Compound	Symmetry	Theory	N(E$_F$) including spin-orbit coupling [per eV per atom]
hexagonal Ca$_6$PtBi$_2$	P-62m, hexagonal	r2SCAN+rVV10	0.51